DFT results

Q: What does optB86b-vdW give for Ta<sub>3</sub>Ge<sub>4</sub>Si<sub>2</sub> (C2, #5) (+1.5% [010]/[001] shear strain)?
A: The computed E<sub>g</sub> is 0.00 eV.